First-principles data

DFT (r2SCAN) predicts that Fe3PbGe2 [P6/mmm] (remark: doubtful: it includes the strain energy of another functional's geometry) has a mixing enthalpy with respect to P6/mmm FeGe and P6/mmm FePb of 45.07 meV per atom.